First-principles data

Within LDA on r2SCAN+rVV10 geometries, a free-standing (110) film of 7 cation layers cut from tetragonal (P42/nmc) Hf0.5Zr0.5O2 (indexed on a 3.6 × 3.6 × 5.2 Å cell, Hf and Zr in alternate planes, bare) (remark: not checked against measurements) is found to have a polymorph energy of the bulk from which the slab was cut, measured from the monoclinic (P21/c) bulk of 84.7 meV per cation.
Within one-shot HSE06 on r2SCAN+rVV10 orbitals and geometries, a t-HfO₂ (112) slab in vacuum (P42/nmc, 8 cation layers) (indexed on a 3.6 × 3.6 × 5.2 Å cell, with 1 HCl taken up on each face per 36 Å² cell) (remark: not checked against measurements) is found to have a polymorph energy of the bulk from which the slab was cut, measured from the monoclinic (P21/c) bulk of 155.5 meV per cation.
Within r2SCAN+rVV10, an unsupported 8-cation-layer ZrO₂ (010) slab cleaved from the centrosymmetric orthorhombic Pbcn phase (indexed on a 5.0 × 5.6 × 5.2 Å cell, bare) (remark: not checked against measurements) is found to have a polymorph energy of the bulk from which the slab was cut, measured from the monoclinic (P21/c) bulk of 142.5 meV per cation.